Simulation summary

crystal, space group, functional, result
Sc6AsN2S3, "C2/m, No. 12", r2SCAN, Bader partial charge averaged over Sc sites 1.69 e; Bader partial charge averaged over As sites -1.70 e; Bader partial charge averaged over N sites -2.03 e; Bader partial charge averaged over S sites -1.47 e
BiCu3S4, Pmn21, r2SCAN, Bader partial charge averaged over Bi sites 1.27 e; Bader partial charge averaged over Cu sites 0.60 e; Bader partial charge averaged over S sites -0.77 e
In2Sr5Ge, "I4/mcm, No. 140", r2SCAN, Bader partial charge averaged over Sr sites 1.21 e; Bader partial charge averaged over In sites -1.72 e; Bader partial charge averaged over Ge sites -2.60 e
BaPdSb, P-6m2, r2SCAN+rVV10, Bader partial charge averaged over Ba sites 1.32 e; Bader partial charge averaged over Pd sites -0.74 e; Bader partial charge averaged over Sb sites -0.58 e